First-principles data

NbMo5Pt2 (P-4m2), Pd substituting for Pt, 1 in 8; rev-vdW-DF2 (remark: doubtful: it includes the strain energy of another functional's geometry); substitution energy E_sub 0.82 eV
HfTaNb (I4mm), (100) surface, 6.7 Å film; hybrid DFT (HSE06); N(E) within ~0.2 eV of EF 0.909 states/eV per atom
Si₄C (#5), Bi replacing Si (Bi_Si) (site 4 of 5), sublattice concentration 1/32; hybrid DFT (HSE06); computed largest eigenvalue gap in the neighborhood of the Fermi level 0.721 eV; computed gap between the highest occupied and lowest unoccupied levels 0.000 eV; vs observed: Si0.8C0.2 (alloy, amorphous): band gap = 2.0 eV (film, plasma-deposited from SiH4 and C2H4)
Ni₁₂P₅ (#2), neutral vacant Ni site (Vac_Ni) (12-fold site), supercell of 34 atoms; DFT (r2SCAN); N(E) within ~0.4 eV of EF 0.529 states/eV per atom
Co4Pt5Ni4 (I4/m), (101) surface, 10.2 Å film; DFT (r2SCAN); magnetization M 1.06 Bohr magnetons per atom
Ga₂TeSe (#62), two-dimensional (2D) nanosheet, layer count 1; r²SCAN+D3(BJ); cleavage energy Ecl 0.24 J/m^2
ZrNbSe₄ (#10), two-dimensional (2D) nanosheet, 2 ML; DFT (r2SCAN); N(E) within ~0.2 eV of EF 0.435 states/eV per atom
TiTaSn₄ (#140), vanadium replacing Ta, sublattice concentration 1/4; rev-vdW-DF2; N(E) within ~0.4 eV of EF 0.710 states/eV per atom
Ta₁₂RhAuSb₂ (#25); AM05; N(E) within ~0.4 eV of EF 0.834 states/eV per atom
Ru₂OsP₁₂ (#1); DFT (r2SCAN); electron effective mass m* 0.48 m0
Ta₂MnOs (#123); MS-PBEl; N(E) within ~0.4 eV of EF 0.666 states/eV per atom; highest spin moment of any atom 0.000 μB
ZrS₂I₂, two-dimensional (2D) nanosheet; HISS; computed largest eigenvalue gap in the neighborhood of the Fermi level 2.780 eV; computed gap between the highest occupied and lowest unoccupied levels 2.780 eV
CaCoO (#131); PBEsol+DMFT; maximum dynamically screened moment of a d shell in the paramagnetic state 1.127 μB; maximum equal-time d-shell moment 1.448 μB
TiIrCo₂ (#123), Zr replacing Ti (Zr_Ti), sublattice concentration 1/8; DFT (LDA) (remark: doubtful: it includes the strain energy of another functional's geometry); substitution energy E_sub 0.51 eV
BaPd₄B (#62), (001) facet, 11.9 Å thin film; DFT (r2SCAN); average nearest-neighbor distance 2.300 angstrom; slab thickness between the outermost nuclei 11.32 angstrom; separation of the closest pair of atoms 2.065 angstrom
KAuSe (Cmcm), Zn substituting for Au, 1 in 8; optB88-vdW; computed largest eigenvalue gap in the neighborhood of the Fermi level 1.380 eV; computed gap between the highest occupied and lowest unoccupied levels 0.000 eV
CdSnZnO₃ (#11), (010) facet, 8.8 Å thin film; DFT (PBEsol); electron affinity 4.36 eV
ZrTiAs₂ (#164), (112̄0) facet, 9.2 Å thin film; DFT (PBEsol); γ_surf 1.63 J/m^2
MgHg3Se2Te2 (Cmm2), neutral Hg interstitial, 32-atom cell, from the pure elements; DFT (r2SCAN) (remark: doubtful); ΔEf 1.45 eV
Ir₄Ni₅ (#139), neutral vacant Ni site (Vac_Ni) (next to 8 Ir and 4 Ni), 27-atom cell, Ni-rich growth conditions; hybrid DFT (HSE06) (remark: doubtful: it includes the strain energy of another functional's geometry); ΔEf 1.33 eV
Y2BiO2 (I4/mmm), Zn substituting for Bi, 1 in 5; r²SCAN+SOC; N(E) within ~0.4 eV of EF 0.165 states/eV per atom
ScNb₂Rh₉ (#123); DFT (PBEsol); C33 382.5 GPa; C44 177.5 GPa; polycrystalline Poisson's ratio ν (Hill average) 0.261
Cs₄CdHgTe₄ (#23); LAK (remark: doubtful: it includes the strain energy of another functional's geometry); ΔE_mix vs. Ibam Cs₂CdTe₂ and Ibam Cs₂HgTe₂ 0.610 meV atom⁻¹
Mn2SnS4 (Cmmm), P substituting for S (5-fold site), 1 in 16; BLYP (remark: doubtful); net spin magnetization integrated over the cell 0.019 μB; highest spin moment of any atom 4.279 μB
SrSnGeO₅ (#15), Bi replacing Ge (Bi_Ge), sublattice concentration 1/4; HLE17; net spin magnetization integrated over the cell 1 μB; highest spin moment of any atom 0.217 μB
CaPd₄Sn₂ (#140), (101) facet, 11.6 Å thin film; DFT (PBEsol); N(E) within ~0.2 eV of EF 0.443 states/eV per atom
Mg3ZnHf4N8 (C2); SevenNet-0+D3(BJ) (machine-learned potential); transverse elastic wave velocity in the polycrystal 2.860 km/s; Debye temperature from elastic wave velocities 397.0 K
Sc₂FeC₂ (#12), (001) facet, 10.8 Å thin film; DFT (r2SCAN); γ_surf 2.18 J/m^2
Au₅Cu₄Ga₂ (#12), (100) facet, 12.8 Å thin film; DFT (PBEsol); γ_surf 1.30 J/m^2
RhCuAl₂ (#225), Si replacing Al (Si_Al), sublattice concentration 1/16; DFT (PBEsol); N(E) within ~0.4 eV of EF 0.364 states/eV per atom
MgIn₃Sn₂ (#65), (010) facet, 7.1 Å thin film; DFT (r2SCAN) (remark: doubtful); N(E) within ~0.2 eV of EF 0.520 states/eV per atom
Mn₄AlSnC₂ (#187), (112̄0) facet, 4.4 Å thin film; DFT (PBEsol) (remark: not the ground state); γ_surf 2.05 J/m^2